According to r²SCAN, rhombohedral Zr2Mo3Cr in R-3m has a plasma frequency of 3.95 eV, a rms Fermi velocity of 4.36 ×10⁵ m/s, a resistivity times mean free path of 14.7 ×10⁻¹⁶ Ω m², a lowest plasma frequency of 2.10 eV, a highest plasma frequency of 4.60 eV and a resistivity times mean free path along best axis of 11.1 ×10⁻¹⁶ Ω m².
At the r²SCAN level, Ag2NbVS4 in P-6m2 shows a plasma frequency of 0.70 eV, a rms Fermi velocity of 2.28 ×10⁵ m/s, a resistivity times mean free path of 242 ×10⁻¹⁶ Ω m², a lowest plasma frequency of 0.67 eV, a highest plasma frequency of 0.71 eV and a resistivity times mean free path along best axis of 221 ×10⁻¹⁶ Ω m².
At the r²SCAN level, MnCo2 in C2/m shows a plasma frequency of 5.26 eV, a rms Fermi velocity of 4.86 ×10⁵ m/s, a resistivity times mean free path of 11.3 ×10⁻¹⁶ Ω m², a lowest plasma frequency of 5.01 eV, a highest plasma frequency of 5.57 eV and a resistivity times mean free path along best axis of 10.5 ×10⁻¹⁶ Ω m².
At the r²SCAN level, BaCoGe in C2/m shows a plasma frequency of 1.41 eV, a rms Fermi velocity of 2.34 ×10⁵ m/s, a resistivity times mean free path of 63.3 ×10⁻¹⁶ Ω m², a lowest plasma frequency of 0.65 eV, a highest plasma frequency of 2.05 eV and a resistivity times mean free path along best axis of 31.4 ×10⁻¹⁶ Ω m².